{"compound": "bare TiN(100)", "system": "tricarbonyl(1,3-cyclohexadiene)ruthenium adsorbed on a full inhibitor layer of acetic acid (bound by AcOH → C2H3O2* + ½ H2; 5.6 per nm²), less one molecule per cell,, 1.78 nm² cell", "method": "r2SCAN+rVV10", "remark": "not checked against measurements", "adsorption energy for molecular (undissociated) adsorption, negative if favorable [eV]": -1.25}
{"compound": "the reaction CHNH2* → NH2* + CH* on Si-terminated HfSi(210) (axes b < c < a)", "method": "r2SCAN+rVV10//rev-vdW-DF2", "remark": "the same calculation in rev-vdW-DF2 missed its lab check", "barrier height from the adsorbed reactant to the transition state [eV]": 0.97}
{"compound": "alpha-quartz silicon(IV) oxide", "space_group": "P3221, no. 154", "system": "copper atom occupying a silicon lattice site (CuSi), charge -2, spin 1/2, about C2 symmetry, nucleus: Si with 4 O at 1.59 to 1.62 Å, 5.94 Å from the atom with the most spin, mean of 2 alike", "method": "r2SCAN on HSE06 geometries", "remark": "the isotropic part lacks core polarization", "²⁹Si isotropic hyperfine coupling constant [MHz]": -0.84, "anisotropic HF interaction constant b for ²⁹Si (defined by A∥ = a + 2b) [MHz]": -0.13}
{"compound": "Hf0.5Zr0.5O2 (polar orthorhombic Pca2₁) doped with Ga on 6.25% of the cation sublattice and charge-balanced by vacancies on 1.56% of O sites", "system": "0 GPa, one Hf15Zr15Ga2O63 quasirandom supercell, spatially uniform +P to −P switching, tetragonal pathway", "method": "LDA", "remark": "the same calculation in r2SCAN+rVV10 missed its lab check; the tetragonal structure is distorted; real films switch at far lower fields", "intrinsic Ec from the steepest slope of the path (forward) [MV/cm]": 7.8, "Ec,int from the path's maximum slope, backward direction [MV/cm]": 5.3}
{"compound": "gas-phase reaction e + POBr2 → POBr + Br⁺ + 2e", "method": "PBE0-D3(BJ)//ωB97X-D3(BJ)", "remark": "not checked against measurements", "thermodynamic energy threshold E_thr at 0 K [eV]": 13.08}
{"compound": "beta-trisilicon tetranitride", "space_group": "P63/m, no. 176", "system": "indium atom occupying a silicon lattice site (InSi), orientationally averaged, 1×10²⁰ cm⁻³ defects in the -3 charge state, In displaced on relaxation into an interstitial–vacancy-like pair, without phonon–carrier scattering", "method": "HSE06 (partly with r2SCAN force constants) + T-matrix and Boltzmann transport", "remark": "the same calculation in r2SCAN missed its lab check on dopants that give free carriers; the defect's scattering is probably a little low; this method makes the pure crystal's conductivity far too high", "added lattice thermal resistivity Δ(1/κL) at 300 K [m K/kW]": 12}
{"compound": "thermal atomic layer deposition of iridium on Ir(111) using CpIr(CO)2 followed by HI and then H2", "system": "doses: 10 Pa for 2 s then 100 Pa for 10 s then 100 Pa for 10 s, with 5 s purges", "method": "a mean-field microkinetic model on RPBE//rev-vdW-DF2 (worse than guessing on published processes)", "remark": "this model missed its lab check; the precursor already loosens a ligand as it lands; the model has no sink for the precursor's carbon, so any that stays limits growth; self-limited growth, with solid C favoured", "net Ir GPC at 400 °C [atoms/nm²]": 1.6}
{"compound": "aniline adsorbed on Si(100)-(2×1), with one F on each dimer atom", "system": "coverage 0.85 per nm², intact", "method": "r2SCAN+rVV10", "surface deformation energy [eV]": 0.05, "distortion energy of the adsorbate, E_dist,ads [eV]": 0.01, "interaction term of the adsorption energy, with adsorbate and surface in their deformed geometries [eV]": -0.61, "Ec^nl contribution to E_ads [eV]": -0.26}
{"compound": "clean Si-Co-Si trilayer-terminated CoSi2(111) with adsorbed CF", "system": "coverage 0.91 per nm², reacted: split into C (on Si) and F (on Si), 1 C-F bond opened", "method": "r2SCAN+rVV10", "remark": "not checked against measurements; other products may be lower", "adsorption energy of the reacted state relative to the gas-phase molecule (negative if exothermic) [eV]": -6.01}
{"compound": "a-HfO2 (6.7 OH/nm²)", "system": "reaction SiH4 → SiH3* + H*, surface cell area 1.19 nm², p = 10 Pa", "method": "transition-state theory on ωB97M-V//r2SCAN+rVV10", "remark": "r2SCAN+rVV10 missed its lab check on sticking probabilities; a higher saddle may lie on the way; one patch of a glass that a learned potential made; other bonds change too; the saddle covers only part of the step; with estimated vibrations", "log10 k_fwd (k_fwd in s⁻¹, adsorbed reactant) at 250 °C": 2.2}
{"compound": "rutile phase of TiO2", "system": "(001)-oriented I212121 film, biaxial misfit strain um = +1%, parent rutile cell axes ordered a ≤ b", "method": "PBEsol", "remark": "the same calculation in r2SCAN+rVV10 missed its lab check; its symmetry isn't settled; r2SCAN+rVV10 missed a lab check of how strain shifts anatase's soft mode; undoped rutile TiO2 comes out much too soft", "soft-mode frequency (E ∥ a) [cm⁻¹]": 98, "soft-mode frequency along the b axis [cm⁻¹]": 98, "soft-mode frequency (E ∥ c) [cm⁻¹]": 93, "relative contribution of the soft mode to the lattice dielectric constant along a": 0.17, "fractional soft-mode contribution to ε_ion along b": 0.17, "fractional soft-mode contribution to ε_ion along c": 0.98}
{"compound": "tetragonal (P42/nmc) Hf0.5Zr0.5O2 with Ga on 9.38% of the cation sites and V on 9.38% of the cation sites", "system": "stress-free, one quasi-random Hf13Zr13Ga3V3O64 cell", "method": "r2SCAN+rVV10", "remark": "not checked against measurements; the tetragonal cell is distorted, and is tetragonal only on average", "shortest edge length of the pseudo-cubic unit cell [Å]": 5.021, "second-longest pseudocubic lattice parameter [Å]": 5.042, "max(apc, bpc, cpc) [Å]": 5.261}
{"compound": "SiCl2N(CH3)2* → N(CH3)2* + SiCl2* reaction on silicon-terminated IrSi(011) (axes b < a < c)", "method": "RPBE//rev-vdW-DF2", "remark": "not checked against measurements", "ΔrE for separately adsorbed species [eV]": -0.06}
{"compound": "H2O2 adsorbate on a bare β-Ga2O3(010) slab", "system": "coverage 0.73 per nm², reacted: split into O2 (on Ga) and 2 × H (on O), 2 O-H bonds opened", "method": "RPBE-D3//r2SCAN+rVV10", "remark": "the surface is metastable, as it has a lower form; other products may be lower", "adsorption energy of the reacted state relative to the gas-phase molecule (negative if exothermic) [eV]": -2.80}
{"compound": "amorphous oxide with a metal composition of In:Ga:Zn = 1:1:2", "system": "O atom (neighbours Ga at 1.89 Å (which has 4 O), Zn at 1.97 Å (4 O), Zn at 2.01 Å (4 O), Zn at 2.04 Å (4 O); 2.21 Å from the defect) at an O vacancy (charge +2; the missing O was bonded to 2 Ga and 1 Zn; nearest metals Ga at 1.7 Å, Zn at 1.9 Å, Ga at 1.9 Å, Zn at 3.3 Å and In at 3.3 Å), convolved with a 1 eV broadening function, energies calibrated on the observed peak of ZnO", "method": "LAK with a full core hole on r2SCAN geometries", "remark": "such values missed their lab check; a learned potential made the glass; the structure isn't a minimum in HSE06; includes a lasting rearrangement of the glass", "onset energy of the oxygen K-edge NEXAFS spectrum at the 0.25 Mb level [eV]": 532.70, "O K-edge XAS centroid (528–548 eV) [eV]": 538.54, "photon energy of the 1st of 2 absorption maxima at the oxygen K edge [eV]": 535.3, "photon energy of O K-edge absorption peak 2 of 2 [eV]": 545.0}
{"compound": "gaseous GeCl3(NH2)⁻", "system": "doublet, anion of: aminotrichlorogermane", "method": "ωB97X-D3(BJ)", "Hirshfeld atomic charge of Ge [e]": 0.24, "minimum Hirshfeld atomic charge q(Cl) [e]": -0.37, "most positive chlorine Hirshfeld atomic charge [e]": -0.31, "Hirshfeld fragment charge of the amide (NH2) ligand [e]": -0.20, "Hirshfeld spin population on the Ge atom": 0.48, "lowest Hirshfeld spin population (Nα − Nβ) on one Cl atom": 0.08}
{"compound": "L12 LaPb3", "system": "r2SCAN lattice parameters and atomic positions", "method": "PBEsol", "ρ₀ × λ, isotropic constant electron mean free path [×10⁻¹⁶ Ω m²]": 10.8}
{"compound": "Si_Rh in the first atomic plane of stepped Rh(211)", "method": "BEEF-vdW on rescaled rev-vdW-DF2 geometries", "remark": "the same calculation in rev-vdW-DF2 missed its lab check on pure metals", "E_sub (Si replacing Rh, solid Si and Rh as references) [eV]": -2.08, "energy of segregation from the corresponding site 4.5 Å deep to this site (negative if favorable) [eV]": -0.93}
{"compound": "ZB Al0.83Sc0.17N containing 16.7% yttrium (cation basis)", "system": "cell and ions relaxed to zero stress, single Al32Sc8Y8N48 SQS cell", "method": "HSE06 on r2SCAN+rVV10 geometries", "remark": "not checked against measurements", "total energy difference with respect to the wurtzite phase [meV per formula unit]": 112.8}
{"compound": "gas-phase reaction Ni(triaz)2 → Ni(triaz) + triaz", "system": "triaz: 1,3-diisopropyltriazenido", "method": "a collision-limit estimate on ωB97M(2)//PBE0-D3(BJ)", "remark": "not checked against measurements; a ground state's spin is unsure", "log10 of an upper bound on the high-pressure rate constant in s⁻¹ at 200 °C": -18.8, "log10 of an upper bound on the high-pressure rate constant in s⁻¹ at 300 °C": -11.7, "log10 of an upper bound on the high-pressure rate constant in s⁻¹ at 400 °C": -6.7}
{"compound": "aqueous conversion of [Co(NH3)3(OH)]⁺ (tetrahedral, quartet) to [Co(NH3)3(OH)(H2O)]⁺ (square pyramidal, doublet)", "system": "reaction balanced with liquid water", "method": "r2SCAN-D4/SMD//B3LYP-D4 with no outer waters", "remark": "not checked against measurements", "standard Gibbs free energy change at 25 °C [kJ/mol]": 42.7}
{"compound": "amorphous In-Ga-O with In:Ga = 3:1", "system": "Ga atom (bonded to 4 O at 1.82 to 1.98 Å), defect-free quenched configuration #1", "method": "r2SCAN", "remark": "such values missed their lab check; a learned potential made the glass", "⁷¹Ga quadrupole coupling C_Q (eQV_zz/h) [MHz]": 21.1, "EFG tensor asymmetry": 0.89}
{"compound": "one In atom on free-standing monolayer h-BN with a Stone-Wales defect", "system": "at the transition state for passing through", "method": "r2SCAN+rVV10", "remark": "the atom heals the defect", "Δz from the sheet mid-plane (positive upward) [Å]": -0.18, "electrons lost by In according to Bader charge analysis [e]": 1.44, "Hirshfeld magnetic moment of In [Bohr magnetons]": 0.18, "net spin moment [Bohr magnetons]": 1, "d_min(In–N) [Å]": 1.96, "d_min(In–B) [Å]": 2.25}
{"compound": "hybrid organosilica glass (SiCOH) with CH2 substituted for one in four bridging oxygens (simulation cell Si32C16O48H32)", "system": "reaction Si-C + HF → Si-F + H-C of one molecule with one Si-C bond, 3 typical bonds, averaged", "method": "r2SCAN+rVV10", "remark": "barely checked against measurements; the glass is a bond-switching model; probably about 0.2 eV too low, to judge by coupled cluster on molecules", "energy of the activated complex relative to the free gas and the bare glass [eV]": 1.50, "Ea (from the molecule's lowest state next to the bond) [eV]": 2.04}